Simulation summary

crystal	symmetry	system	method	remark	result
CHCHCCC* → C₂H₂* + CCC* on Co/Si-terminated CoSi₂(110)	-	-	harmonic transition-state theory on r2SCAN+rVV10//rev-vdW-DF2	the same calculation in rev-vdW-DF2 missed its lab check on barriers; a much lower path may exist	log10 of the forward rate constant in s⁻¹ (200 °C) -8.8; log10 of the forward rate constant in s⁻¹ (300 °C) -5.0; log10 of the forward rate constant in s⁻¹ (400 °C) -2.2; log10 of the backward rate constant in s⁻¹ (300 °C, per site at unit coverages) 3.5
H at an interstitial site in amorphous In-Sn-Zn oxide (In:Sn:Zn = 4:1:1 at. ratio)	-	150-atom sample no. 2, Fermi level at the conduction band minimum, against ½H2	HSE06	a learned potential made the glass; not checked against measurements; includes a lasting rearrangement of the glass	formation energy at the most stable site (charge -1, as a hydroxyl beside two trapped electrons) 0.59 eV
α-cristobalite SiO₂(101) surface with 4.9 single silanol groups/nm²	-	reaction O-Zr(NEtMe)3* + N2H4 → O-Zr(NEtMe)2(NHNH2)* + HNEtMe (co-reactant's ligand exchange; following O-H* + Zr(NEtMe)4 → O-Zr(NEtMe)3* + HNEtMe; the grafted Zr is bonded to one O and one OH of the surface), 1.63 nm² cell	HSE06-D3(BJ)//r2SCAN+rVV10 with a ωB97M-V cluster correction	r2SCAN+rVV10 missed its lab check on barriers; a barrierless path may exist; a higher saddle may lie on the way; a lower path may exist	activation barrier (from the adsorbed state) 0.84 eV; transition-state energy (relative to the separated reactants) 0.01 eV
coherently strained Al₀.₂₅Ga₀.₇₅N on GaN(0001)	-	Ga atom (bonded to 1 H at 1.83 Å and 4 N at 1.97 to 2.03 Å; bonded to the added H; 3.5 Å into the GaN from the interface at the Ga face (0001) of GaN) at interstitial H (charge -1; 2.9 Å into the GaN from the interface at the Ga face (0001) of GaN) in a stack	PBEsol ΔSCF on HSE06 geometries	atoms' shifts narrowly missed their lab check; one small model of the interface; the alloy is an ordered stand-in	core-level Ga 2p binding-energy shift (relative to the same atom without the defect) -0.67 eV; initial-state part of the Ga 2p shift (relative to the same atom without the defect) -0.65 eV; final-state (screening) part of the Ga 2p shift (relative to the same atom without the defect) -0.02 eV
AlH2Cp adsorbed on Al-terminated Ni2Al3(10-11)	-	-	detailed balance with unit sticking on RPBE//rev-vdW-DF2	the same calculation in rev-vdW-DF2 missed its lab check on binding energies; an adsorbate's ring lies on the surface, and has nearly left its metal	log10 of the desorption rate constant in s⁻¹ (200 °C) 8.5; log10 of the desorption rate constant in s⁻¹ (300 °C) 10.5; log10 of the desorption rate constant in s⁻¹ (400 °C) 11.9
reaction MoO2(acac)2* + O* → MoO2(CH3C(O)CHC(CH2)O)(acac)* + OH* on Mo(321) precovered with 7.8 O per nm²	-	1.67 nm² cell, acac: acetylacetonate	harmonic transition-state theory on rev-vdW-DF2	this method missed its lab check on clean surfaces' barriers; the layer rearranges into a higher form than its reference, and a lower one may exist; no saddle, and the path may rise further; may be too fast, as any rise to the separated fragments isn't counted	log10 of the forward rate constant in s⁻¹ (200 °C, per site at unit coverages) -2.1; log10 of the forward rate constant in s⁻¹ (300 °C, per site at unit coverages) 0.1; log10 of the forward rate constant in s⁻¹ (400 °C, per site at unit coverages) 1.6
alpha-Al₂O₃	-	(Ge_Al + Ge_Al) complex, charge -1, spin 1/2, about C1 symmetry	DD-PBE0 on HSE06 geometries	this charge is never the stable one	net spin on all the Al atoms 0.01 electrons; net spin on all the Ge atoms 0.41 electrons; net spin on all the O atoms 0.58 electrons
cubic Sc2O3	Ia-3	interstitial Ni	HSE06	a lower state may be missing; less sure for a partly filled d or f shell; a charge may not be stable; the carriers may be the host's own; the host's gap may be too narrow; this method missed its lab check	transition level above valence band (+4/+3) 0.23 eV; transition level below conduction band (+4/+3) 5.49 eV
bare rutile TiO2(110)	-	C atom (in C6H18HfN3; bonded to 3 H and N; one of 6 alike) of the adsorbed product of the step Hf(NMe2)4 → Hf(NMe2)3* + NMe2*, coverage 0.87 per nm²	r2SCAN ΔSCF on r2SCAN+rVV10 geometries	not checked against measurements; the product may have lower forms	core-level C 1s binding-energy shift (relative to C bonded to 3 H and N in gaseous Hf(NMe2)4, a mean over 8 such atoms) -0.04 eV; initial-state part of the C 1s shift (relative to C bonded to 3 H and N in gaseous Hf(NMe2)4, a mean over 8 such atoms) 1.35 eV; final-state (screening) part of the C 1s shift (relative to C bonded to 3 H and N in gaseous Hf(NMe2)4, a mean over 8 such atoms) -1.39 eV
a shorted capacitor of polar (Pca21) HfO2 (111) between Ru(0001) electrodes	-	6 cation planes thick, hcp Ru strained to fit the film, abrupt single-domain model, polarization counted from cubic fluorite, with 1/2 F added for each outermost cation at its top interface, at the top electrode	r2SCAN+rVV10	this method missed its lab check; includes any change in the interface's bonding	change in the electron barrier on polarization switching (pointing away from the electrode minus toward it) 0.33 eV; effective screening length 0.046 Å
ruthenium at a Σ5 (001) twist grain boundary in face-centered cubic rhodium	-	1.38 solute atoms per nm²	RPBE	the same calculation in r2SCAN missed its lab check	segregation energy from its most stable site in bulk Rh (negative if bound) (most stable site) -0.07 eV
Si(110) with a full layer of F, one on each top Si atom	-	etch step Br(g) → Br (on the site's own Si), with the surface's Si-Si parted (the first reaction of Br• near the Si-Si chain bond of (*Si)(*SiF)SiF2; once the site has reacted with 1 F2), 1.25 nm² cell	r2SCAN+rVV10	-	length of the new Si-Br bond in the product 2.17 Å
monoclinic HfO2	P21/c	Si on Hf's site next to Si on Hf's site, charge +1, C1 symmetry, local vibrational mode: the highest of 2, mainly a stretch of O-Si	RPBE at r2SCAN's lattice	its lab check passed, but had no case like this	harmonic wavenumber (96-site cell, one k-point) 919 cm-1
cubic AlSc	No. 221	freestanding 0.68-nm-thick (111)-oriented thin film, 7 atomic layers, both faces Al-terminated	r²SCAN	this method missed its lab check on elements' work functions	work function 4.75 eV
bare Pt(111)	-	Cl atom (in Cl2Si; bonded to Si; one of 2 alike) of reacted Si2Cl6 (split into Cl3Si (on Pt), Cl2Si (on Pt) and Cl (on Pt)), coverage 0.94 per nm²	PBEsol ΔSCF on r2SCAN+rVV10 geometries	not checked against measurements; other products may be lower	core-level Cl 2p3/2 binding-energy shift (relative to Cl bonded to Si in gaseous Si2Cl6, after adding the adsorbate-free surface's work function) -1.88 eV
monoclinic ZrO2	P21/c	C on O's site next to F on O's site, charge 0, spin 1/2, on the O site with 4 Zr at a mean 2.21 Å and the O site with 3 Zr at a mean 2.09 Å, about C1 symmetry, nucleus: C with 4 Zr at 2.20 to 2.27 Å, part of the defect and with the most spin	HSE06	this charge is never the stable one	isotropic ¹³C hyperfine coupling a 20.1 MHz; axial ¹³C hyperfine coupling b (A∥ = a + 2b) 57.3 MHz; net spin on the atom (in its Voronoi cell) 0.682 electrons; net s spin on the atom (in its PAW sphere) 0.014 electrons; net p spin on the atom (in its PAW sphere) 0.334 electrons